Calculated properties

- WRuAl2 (Cmcm): DFT (r2SCAN) lowest optical phonon at the zone centre (negative if imaginary) -44.82 cm⁻¹